| compound | system | method | remark | result |
|---|---|---|---|---|
| amorphous Ga-Zn oxide (Ga:Zn = 5:1) | O atom (neighbours Ga at 1.83 Å (which has 4 O), Ga at 1.88 Å (4 O), Ga at 1.90 Å (4 O); 3.55 Å from the defect) at an O vacancy with one H 3.9 Å away (charge +1; as H on metal; the missing O was bonded to 3 Ga; the metals nearest to the vacant site are Ga at 1.8 Å, Ga at 2.1 Å, Ga at 2.4 Å, Ga at 2.9 Å and Ga at 3.2 Å) | r2SCAN | such values missed their lab check; a learned potential made the glass | C_Q(¹⁷O) 5.57 MHz; quadrupolar asymmetry 0.02 |
| ferroelectric Pca2_1 HfO2(001) film sandwiched between Ti-terminated TiN(111) electrodes under short-circuit conditions | 8 cation planes thick, rock-salt TiN strained to fit the film, abrupt single-domain model, polarization counted from cubic fluorite, polarized from bottom to top, with one O moved from the film's outermost layer into the electrode at the bottom interface, one per 79 Å², neutral cell, planes counted from the interface that the polarization points away from | r²SCAN+rVV10 | not checked against measurements; an electrode reconstructed; the defect may be spread over several sites | layer-projected DOS at the Fermi energy, cation layer 7 0.019 per eV per cation; layer-projected DOS at the Fermi energy, cation layer 8 0.30 per eV per cation |